Q: What does HSE06-D3(BJ)//r2SCAN+rVV10 give for the etch step (*O)3Si(OH) + HF(g) + HF(g) → (*O)2SiF(OH) + *OH + HF(g) (HF breaking the Si-O back bond, with a second HF as the proton's relay) on amorphous SiO₂ surface bearing 1.4 free OH groups per square nanometer (at the Si that starts bonded to O at 1.62, O at 1.63, O at 1.65 and O at 1.66 Å, whose 1.66 Å bond breaks, 1.45 nm² cell) (remark: not checked against measurements; a lower adsorbed state, with the proton already passed, may exist; one patch of a glass that a learned potential made; one site of one small amorphous model; the surface is metastable, as it has a lower form)?
A: The E(slab with both reactants co-adsorbed) − E(slab) − ΣE(isolated molecules) is -1.16 eV.

Q: What does ωB97M-V//r2SCAN+rVV10 with a CCSD(T) cluster correction give for the etch step (*Si)2(*SiH)Si(OH) + HF(g) + H2O(g) → (*Si)2(*SiH)SiF + H2O(g) + H2O(g) (HF replacing OH, with H2O as the proton's relay) on OH/H-terminated Si(100)-(2×1), one OH and one H per dimer, with the OH groups all on one side of the row (1.18 nm² cell) (remark: not checked against measurements)?
A: The initial-state coadsorption energy E_coads for both molecules (negative values indicate binding) is -1.34 eV, the E_rxn, isolated reactants to isolated products is -0.31 eV, the reaction energy before product desorption, relative to the separated reactants is -1.07 eV and the energy required to desorb both product molecules into the gas phase is 0.76 eV.